Simulation summary

4-layer GaSe with AbbA BccB CbbC BaaB stacking, stacking sequence read from the bottom up, capital letters denote anions | HSE06 on r2SCAN+rVV10 geometries (remark: not checked against measurements) | share of the conduction band minimum on layer 1 from the bottom 21 % | share of the conduction band minimum on layer 2 from the bottom 32 % | share of the conduction band minimum on layer 3 from the bottom 30 % | share of the conduction band minimum on layer 4 from the bottom 17 %